{"formula": "VMoPt14", "sg": "#123", "xc": "PBEsol", "electronic density of states near the Fermi level (within about 0.4 eV) [states/eV per atom]": 1.012, "spin polarization near the Fermi level [%]": 4.18, "largest on-site spin moment [Bohr magnetons]": 0.319}
{"formula": "MnS2", "sg": "P-3m1", "xc": "LDA", "local orbital moment on the most magnetic species [Bohr magnetons]": -0.004}
{"formula": "CoPt2Cu4", "sg": "#1", "xc": "v2-sregTM", "net spin moment [μB per atom]": 0.31}
{"formula": "Cu3Au-type TiPt3", "xc": "LDA+U", "electronic density of states near the Fermi level (within about 0.4 eV) [states/eV per atom]": 0.813}
{"formula": "ZrCoGe", "sg": "#62", "xc": "SOGGA", "electronic density of states near the Fermi level (within about 0.4 eV) [states/eV per atom]": 0.724}
{"formula": "Ba3ScTa2O9", "sg": "#164", "case": "F dopant on an O site (F_O) (next to 2 Ta), 1 in 18", "xc": "r²SCAN", "electronic density of states near the Fermi level (within about 0.4 eV) [states/eV per atom]": 0.247}
{"formula": "In4Al2NP5", "sg": "Pm", "case": "Sn substituting for P (site 4 of 5), 1 in 10", "xc": "r²SCAN+D3(BJ)-ATM", "remark": "doubtful", "substitution energy [eV]": 2.35}
{"formula": "rock-salt NiO", "xc": "r²SCAN", "remark": "not the ground state", "unit cell dimension a [Å]": 4.189, "experimental value": "a = 4.17 Å (cubic, 273 K)"}
{"formula": "Rh4NiZn", "case": "(100) slab, about 13 Å thick (on the ordered crystal's own axes), with Pt for the outermost Ni", "xc": "PBEsol", "average nearest-neighbor distance [Å]": 2.592, "geometric thickness (center to center of the outermost atoms) [Å]": 11.22, "substituent–host nearest-neighbor distance in the film [Å]": 2.639}
{"formula": "NaLiNb2Se4", "sg": "P-3m1", "case": "(10-10) surface, 12.1 Å film", "xc": "r²SCAN", "surface energy [J/m^2]": 1.09}
{"formula": "TiTaMoRh", "sg": "#216", "case": "(110) facet, 11.1 Å film", "xc": "r²SCAN", "surface energy [J/m^2]": 2.73}
{"formula": "Pt3Ni5GeSi3", "sg": "#6", "case": "neutral Pt vacancy (V_Pt) (10-fold site), 24-atom cell", "xc": "r²SCAN", "largest host-atom relaxation distance [Å]": 0.234}
{"formula": "SrPd2Au4", "sg": "#139", "xc": "PBEsol", "softest optical mode frequency at q = 0 (negative if unstable) [cm⁻¹]": 47.68}
{"formula": "YIr6Ge3Si", "sg": "#187", "case": "neutral Ir vacancy (V_Ir) (12-fold site), 33-atom cell, from the pure elements", "xc": "PET-OMAD-S (machine-learned potential)", "defect formation energy [eV]": 0.98}
{"formula": "Nb3Cu", "sg": "#129", "case": "neutral Nb vacancy (V_Nb) (next to 5 Cu and 4 Nb), 32-atom cell, Cu-rich", "xc": "PBEsol", "defect formation energy [eV]": 2.75}
{"formula": "α-NiMoO4", "case": "H dopant on an O site (H_O) (site 5 of 5), 1 in 16", "xc": "r²SCAN+rVV10", "substitution energy [eV]": 3.80}
{"formula": "FeVO4", "sg": "#119", "case": "Sn dopant on a vanadium site (Sn_V), 1 in 4", "xc": "HSE06", "theoretical largest eigenvalue gap in the neighborhood of the Fermi level [eV]": 2.737, "theoretical HOMO-LUMO energy gap ΔE_HL [eV]": 0.232, "net spin magnetisation per cell [Bohr magnetons]": 1, "largest on-site spin moment [Bohr magnetons]": 4.068, "experimental value": "undoped FeVO4 (phase I, P-1): band gap 2.1 eV"}
{"formula": "Zr2PtSi2", "sg": "#127", "case": "Ir dopant on a Pt site (Ir_Pt), 1 in 6", "xc": "r²SCAN+SOC", "substitution energy [eV]": -0.13}
{"formula": "ordered Sn0.25Si0.25Ge0.5", "sg": "#1", "case": "neutral Ge vacancy (V_Ge) (site 3 of 8), 32-atom cell", "xc": "r²SCAN", "mean radial displacement of the defect's first coordination shell (positive outward) [Å]": -0.481, "largest host-atom relaxation distance [Å]": 1.984}
{"formula": "AlGaGe2Se2", "sg": "#10", "xc": "r²SCAN+D3(BJ)", "remark": "doubtful", "electron effective mass [m₀]": 0.16}
{"formula": "BiRhBr6", "case": "neutral Rh vacancy (V_Rh) in a sheet, 32-atom cell", "xc": "PBEsol", "net spin magnetisation per cell [Bohr magnetons]": 2.999, "largest on-site spin moment [Bohr magnetons]": 0.258}
{"formula": "YRuO3", "sg": "Pnma", "case": "(100) surface, 8.7 Å film", "xc": "HSE06", "remark": "doubtful: it includes the strain energy of another functional's geometry", "surface energy [J/m^2]": 1.58}
{"formula": "Zr4AuN3", "sg": "P63/mmc", "case": "neutral Au vacancy, 48-atom cell", "xc": "r²SCAN", "mean radial displacement of the defect's first coordination shell (positive outward) [Å]": -0.011, "largest host-atom relaxation distance [Å]": 0.055}
{"formula": "K2Sr2Ge2O7", "sg": "P-3", "xc": "MACE-MPA-0 (machine-learned potential)", "formation energy from the elements [eV/atom]": -2.12}